[PET-OMat-S (machine-learned potential)] tetragonal Co-Ag compound CoAg [P4/nmm, #129]: frequency of the lowest Γ-point optical mode (negative values denote imaginary frequencies) = 85.18 cm⁻¹
[PET-OMat-S (machine-learned potential)] orthorhombic Al3AsP2 [Imm2, #44]: frequency of the lowest Γ-point optical mode (negative values denote imaginary frequencies) = 108.3 cm⁻¹
[PET-OMat-S (machine-learned potential)] tetragonal RuCoSi2 (ruthenium cobalt silicide) [P4/mmm, #123]: frequency of the lowest Γ-point optical mode (negative values denote imaginary frequencies) = 120.2 cm⁻¹
[PET-OMat-S (machine-learned potential)] orthorhombic ZrTiN (zirconium titanium nitride) [Pmn2_1, #31]: frequency of the lowest Γ-point optical mode (negative values denote imaginary frequencies) = 91.36 cm⁻¹
[PBEsol] LiAg2Cd [P4/mmm]: frequency of the lowest Γ-point optical mode (negative values denote imaginary frequencies) = 90.35 cm⁻¹
[PET-OMat-S (machine-learned potential)] hexagonal CSTl2V [P-6m2, #187]: frequency of the lowest Γ-point optical mode (negative values denote imaginary frequencies) = 33.68 cm⁻¹
[PBE] SrAgCoAs2 [P4/nmm]: frequency of the lowest Γ-point optical mode (negative values denote imaginary frequencies) = 63.94 cm⁻¹
[MACE-MPA-0 (machine-learned potential)] trigonal cadmium germanium nitride [P3m1, #156]: frequency of the lowest Γ-point optical mode (negative values denote imaginary frequencies) = 67.32 cm⁻¹
[PBE+D3(BJ)] hexagonal ordered In0.5Ga0.5Se [P6_3mc, #186]: frequency of the lowest Γ-point optical mode (negative values denote imaginary frequencies) = 18.18 cm⁻¹
[PBEsol] cubic InTiF4 (indium titanium fluoride) [P-43m, #215]: frequency of the lowest Γ-point optical mode (negative values denote imaginary frequencies) = -147.0 cm⁻¹
[PET-OMAD-S (machine-learned potential)] orthorhombic WVO4 (tungsten vanadium oxide) [Cmmm, #65]: frequency of the lowest Γ-point optical mode (negative values denote imaginary frequencies) = 141.3 cm⁻¹
[PET-MAD-S 1.6 (machine-learned potential)] PbPd2As2 [P4/nmm]: frequency of the lowest Γ-point optical mode (negative values denote imaginary frequencies) = -41.07 cm⁻¹